Computed values

With transition-state theory on rev-vdW-DF2//r²SCAN+rVV10, we obtain for bis(ethylcyclopentadienyl)ruthenium adsorbed on a full inhibitor layer of (dimethylamino)dimethyl(octyl)silane (bound by SiMe2(nOct)(NMe2) → SiC12H28N* + ½ H2; 1.3 per nm²), less one molecule per cell, on clean (111) facet of Cu (1.48 nm² supercell, gas pressure 10 Pa) (remark: not checked against measurements; with estimated vibrations) a log10 θ_eq of the intact molecule at 250 °C, neglecting reactions of -3.6. With ωB97M-V//r²SCAN+rVV10, we obtain for the reaction Mo(cht)(CO)2* + H2 → Mo(cht)(CO)2(H2) (which leaves the surface) on amorphous HfO2 with 6.7 OH per nm², carrying the product of Mo(cht)(CO)3 → Mo(cht)(CO)2* + CO (1.19 nm² cell) (remark: not checked against measurements; a higher saddle may lie on the way; one patch of a glass that a learned potential made; the precursor's own reaction is doubtful; the reference surface relaxed to a lower form; the surface rearranged as it relaxed) an activation barrier relative to the adsorbed state of 0.75 eV and an E_TS − E(separated reactants) of 0.63 eV. Calculations on trihydrido(trimethylamine)aluminium adsorbed on a full inhibitor layer of (dimethylamino)trimethylsilane (bound by SiMe3(NMe2) + H* → SiC3H9* + C2H7N; 2.8 per nm²) on amorphous SiO₂ film surface with an areal OH density of 4.1/nm² (1.45 nm² supercell, gas pressure 10 Pa) with transition-state theory on ωB97M-V//r²SCAN+rVV10 (remark: not checked against measurements; one patch of a glass that a learned potential made; the slab has a lower form; with estimated vibrations) yield a log10 θ_eq of the intact molecule at 250 °C, neglecting reactions of -8.2. Calculations on the reaction [C4H7O2]* + MoO2Cl2 → Cl* + [C4H7O2]MoO2Cl* at a full inhibitor layer of butanoic acid (bound by nPrCOOH → C4H7O2* + ½ H2; 5.6 per nm²) on clean (100)-oriented TiN surface (1.78 nm² supercell, gas pressure 10 Pa) with transition-state theory on rev-vdW-DF2//r²SCAN+rVV10 (remark: not checked against measurements; from a constrained structure, not a true saddle; in the adsorbed product the ligand only bridges to the surface; the adsorbed precursor is ionized, so this holds only at about one per cell; the constraint may raise the top; the product can fall back, so it assumes a further step that takes 1 s; with estimated vibrations) yield a log10 of the net rate per site in s⁻¹ at 250 °C, ignoring competing reactions of -22.5, a log10 of the net rate per site in s⁻¹ at 400 °C, ignoring competing reactions of -20.9 and a log10 of the net rate per site in s⁻¹ at 550 °C, ignoring competing reactions of -19.9. With HSE06-D3(BJ)//r²SCAN+rVV10, we obtain for the reaction Ru(tmm)(CO)3 → RuC7H6O3* (in which the surface's O-H bond parts; Ru(tmm)(CO)3 = tricarbonyl(trimethylenemethane)ruthenium) at a full inhibitor layer of butanethiol (bound by BuSH + OH* → C4H9S* + H2O; 5.8 per nm²), less one molecule per cell, on hydroxylated hexagonal La2O3(0001), with 10.0 OH per nm² (1.20 nm² cell) (remark: not checked against measurements; other bonds change too; the slab has a lower form; the surface has many forms, and lower ones may exist) a final-state energy with products adsorbed, relative to reactants at infinite separation of 1.57 eV. With rev-vdW-DF2//r²SCAN+rVV10, we obtain for the reaction Hf(MeCp)2Me(OMe) → C14H19HfO* + H* (by C-H scission; Hf(MeCp)2Me(OMe) = methoxo(methyl)bis(methylcyclopentadienyl)hafnium) at a full inhibitor layer of butanethiol (bound by BuSH → C4H9S* + ½ H2; 6.1 per nm²), less one molecule per cell, on clean (110) facet of W (1.48 nm² surface unit cell) (remark: not checked against measurements; an unconfirmed saddle; the reference layer relaxed to a lower form) an E_TS − E(separated reactants) of 1.73 eV, an activation barrier relative to the adsorbed state of 2.36 eV and a transition-state energy difference between the inhibited and uninhibited surfaces (inhibited − uninhibited, each at its best site) of 4.12 eV. Calculations on the reaction N-H* + Ni(dmap)2 → N-Ni(dmap)* + Hdmap (Ni(dmap)2 = bis(1-dimethylamino-2-propoxo)nickel) on amorphous Si₃N₄ with 4.3×10¹⁴ cm⁻² NH₂ and 4.3×10¹⁴ cm⁻² NH (2.33 nm² surface unit cell) with r²SCAN+rVV10 (remark: not checked against measurements; a structure isn't fully relaxed; its edge-sharing tetrahedra may be unusually reactive; one patch of a glass that a learned potential made; the slab has a lower form) yield a final-state energy with products adsorbed, relative to reactants at infinite separation of -0.08 eV and a reaction energy for desorption of the gaseous product of 0.99 eV. With r²SCAN+rVV10, we obtain for the reaction Ru(tmm)(CO)3 → Ru(tmm)(CO)2* + CO (Ru(tmm)(CO)3 = tricarbonyl(trimethylenemethane)ruthenium) at a full inhibitor layer of pyridine (bound by pyridine → pyridine*; 1.9 per nm²), less one molecule per cell, on model Ru native oxide: disordered RuO₂ overlayer on Ru(0001), 3.8 OH per nm² (1.57 nm² surface unit cell) (remark: not checked against measurements; from a constrained structure, not a true saddle; one patch of a glass that a learned potential made; the products lie above the transition state) an E_TS − E(separated reactants) of -0.17 eV and a transition-state energy difference between the inhibited and uninhibited surfaces (inhibited − uninhibited, each at its best site) of -0.49 eV. With r²SCAN+rVV10, we obtain for MoCl5 adsorbed on a full inhibitor layer of 2,2,6,6-tetramethyl-3,5-heptanedione (enol) (bound by Hthd + OH* → C11H19O2* + H2O; 1.8 per nm²), less one molecule per cell, on amorphous Al2O3 with 7.2 OH per nm² (1.11 nm² cell) (remark: energies may be too low, as the slab itself rearranged; one patch of a glass that a learned potential made; the slab has a lower form) a shortest distance from the molecule's Cl to the surface's H of 2.23 angstrom, a shortest distance from the molecule's Mo to the surface's O of 2.04 angstrom, a precursor Mo height relative to the top of the undisturbed layer (highest heavy atom) of -2.0 angstrom and a net QTAIM (Bader) charge of the adsorbed species of -0.24 e. With transition-state theory on r²SCAN+rVV10, we obtain for the reaction Ru(tmm)(CO)3 → C7H5O3Ru* + H* (by C-H scission; Ru(tmm)(CO)3 = tricarbonyl(trimethylenemethane)ruthenium) at a full inhibitor layer of dichlorodimethylsilane (bound by SiMe2Cl2 → SiC2H5Cl2* + ½ H2; 2.5 per nm²) on clean (0001) facet of Ru (1.57 nm² supercell, gas pressure 10 Pa) (remark: not checked against measurements; a higher saddle may lie on the way; an unconfirmed saddle; may include the layer's own decomposition; other bonds change too; the true top may be higher; with estimated vibrations) a log10 of the net rate per site in s⁻¹ at 150 °C, ignoring competing reactions of 4.2, a log10 of the net rate per site in s⁻¹ at 250 °C, ignoring competing reactions of 4.2 and a log10 of the net rate per site in s⁻¹ at 350 °C, ignoring competing reactions of 4.1. Calculations on MoCl5 adsorbed on a full inhibitor layer of iodoethane (bound by EtI → C2H5* + I*; 2.6 per nm²) on clean (110) facet of Mo (1.54 nm² surface unit cell) with optB88-vdW//r²SCAN+rVV10 (remark: not checked against measurements; the inhibitors move aside, over an unknown barrier) yield a molecular adsorption energy, E(surface + molecule) − E(surface) − E(molecule) of -3.98 eV.